First-principles data

Ru2Si2O9 (space group Cm)
functional: r2SCAN+rVV10
enthalpy of formation: -1.91 eV/atom

V4W5Mo3O34 (space group P1)
functional: r2SCAN+rVV10
enthalpy of formation: -2.28 eV/atom

Ba24BiIn15P32 (space group P1, triclinic)
functional: HSEsol
enthalpy of formation: -0.93 eV/atom

BiCe20O42 (space group P-3, trigonal)
functional: r2SCAN
enthalpy of formation: -3.58 eV/atom

In (indium) (space group P4/mmm, tetragonal)
functional: r2SCAN+rVV10
enthalpy of formation: 0.03 eV/atom

GeTeS (space group P21/c)
functional: r2SCAN+rVV10
enthalpy of formation: -0.18 eV/atom

C4Sn2Ta5 (space group P-3m1, trigonal)
functional: r2SCAN
enthalpy of formation: -0.48 eV/atom

Co3Ni4Ga5 (space group P-3m1)
functional: r2SCAN
enthalpy of formation: -0.26 eV/atom

Rh2Pd5Au6Hg2Cd12 (space group Cmmm)
functional: r2SCAN
enthalpy of formation: -0.27 eV/atom

Hg2Pd4SbTe2 (space group P63/mmc, hexagonal)
functional: r2SCAN
enthalpy of formation: -0.26 eV/atom

FeCo4ZnSi2 (space group P4/mmm)
functional: r2SCAN
enthalpy of formation: -0.33 eV/atom

Hf3Th2 (space group Pbcm, orthorhombic)
functional: r2SCAN
enthalpy of formation: 0.03 eV/atom

Mo3NbO11 (space group P21/m, monoclinic)
functional: r2SCAN+rVV10
enthalpy of formation: -2.26 eV/atom

Lu2OsAl3 (space group P63/mmc)
functional: r2SCAN
enthalpy of formation: -0.66 eV/atom

Ca6Cu22Mg (space group Fm-3m, cubic)
functional: r2SCAN
enthalpy of formation: -0.09 eV/atom

NaBiTi2O6 (sodium bismuth titanate) (space group Pmc21, orthorhombic)
functional: r2SCAN+U
enthalpy of formation: -2.66 eV/atom

Cu2NiO4 (space group C2/c)
functional: r2SCAN+U+rVV10
enthalpy of formation: -0.78 eV/atom

CuLaMgS3 (space group Cmcm, orthorhombic)
functional: r2SCAN
enthalpy of formation: -1.67 eV/atom

Cu3La3Sb4 (space group I-43d, cubic)
functional: r2SCAN
enthalpy of formation: -0.95 eV/atom

ordered Ta4Se0.5S0.5 (space group C2/m, monoclinic)
functional: r2SCAN
enthalpy of formation: -0.28 eV/atom

HfMgSi2Te6 (space group R3, rhombohedral)
functional: r2SCAN
enthalpy of formation: -0.57 eV/atom

AlBa2F9Zn (space group Pnma, orthorhombic)
functional: r2SCAN
enthalpy of formation: -3.77 eV/atom

Al4GaGeRu4 (space group Pmm2, orthorhombic)
functional: r2SCAN
enthalpy of formation: -0.64 eV/atom

Ba2Ge4KLiTe (space group P-42m, tetragonal)
functional: r2SCAN+rVV10
enthalpy of formation: -0.64 eV/atom